r2SCAN+rVV10 predicts that the band of the Si-O stretch of OH bonded to Si (the lower in wavenumber of 2 such; 2 modes per cell) at the reacting site after the step O-H* + Si(nPr)(OMe)3 → O-Si(OMe)3* + C3H8 on amorphous SiO2 surface with 4.1 OH groups per nm² (A_cell = 1.5 nm²) (remark: such values missed their lab check in r2SCAN+rVV10; one small patch, and a learned potential made the glass; the product may have lower forms) has an intensity-weighted mean harmonic frequency of 940 cm^-1.
rev-vdW-DF2 predicts that the band of the twist of SiH2 bonded to N and O (one mode per cell) at the reacting site before the step O-H* + O-SiH2(NEt2)* → (O)2SiH2* + HNEt2 (earlier: SiH2(NEt2)2 binds at O-H and loses NEt2 as HNEt2) on amorphous InGaZnO4 with 6.9 OH per nm² (1.2 nm² cell) (remark: such values missed their lab check in r2SCAN+rVV10; one small patch, and a learned potential made the glass) has a harmonic wavenumber of 809 cm^-1.
rev-vdW-DF2 predicts that the band of the O-H stretch of hydrogen-bonded OH bonded to two Hf (one mode per cell) at the reacting site after the step OH* + MeSO3H → O3SMe* + H2O on (-111) facet of monoclinic HfO2 hydroxylated to 2.3 terminal and 2.3 bridging OH sites per nm² (A_cell = 1.3 nm²) (remark: such values missed their lab check in r2SCAN+rVV10; the product may have lower forms) has a harmonic wavenumber of 3574 cm^-1.
GGA-PBEsol gives the band of the up-and-down vibration of H bonded to three Ru (mixed with the in-plane vibration of H bonded to three Ru; one mode per cell) at the reacting site after the step C5H5* → C5H4* + H* (earlier: Cp is adsorbed alone) on clean Ru(0001) (A_cell = 1.0 nm²) (remark: such values missed their lab check in r2SCAN+rVV10; the product may have lower forms) a harmonic wavenumber of 1185 cm^-1.
r2SCAN+rVV10 gives the band of the bend of NH bonded to two Si (mixed with the torsion of NH2 bonded to Si; the lower in wavenumber of 2 such; one mode per cell) at the reacting site before the step N-H* + N-HfCl3* → (N)2HfCl2* + HCl (earlier: HfCl4 binds at N-H and loses Cl as HCl) on β-Si3N4(0001) (NH2: 6.0 nm⁻², NH: 6.0 nm⁻²) (A_cell = 1.5 nm²) (remark: such values missed their lab check in r2SCAN+rVV10) a harmonic wavenumber of 693 cm^-1 and an ω_harm (D in place of H) of 493 cm^-1.
GGA-PBEsol predicts that the band of the antisymmetric Ga-Cl stretch of Cl bonded to Ga (one mode per cell) at the reacting site after the step GaCl3(g) → GaCl2* + Cl* (at two bonded surface atoms (bare Si and bare Si)) on otherwise H-covered Si(110) (1.3 nm² cell) (remark: the product may have lower forms) has a harmonic wavenumber of 399 cm^-1.
HSE06 at r2SCAN's lattice predicts that N on As's site next to interstitial H in zinc-blende GaAs [F-43m] (charge 0, C3v symmetry, local vibrational mode: the highest of 4, mainly a stretch of N-H) has a harmonic wavenumber for a supercell of 64 lattice sites with single-k-point sampling of 3023 cm^-1.
r²SCAN gives the N_i–P_N center in wurtzite gallium nitride [P6_3mc] (charge -1, C1 symmetry, local vibrational mode: the 2nd highest of 3 found about its light atoms, in a phonon gap) (remark: its lab check passed, but had no case like this) a harmonic wavenumber of 399 cm^-1 and a harmonic wavenumber after ¹⁴N → ¹⁵N isotopic substitution at the defect N atom of 392 cm^-1.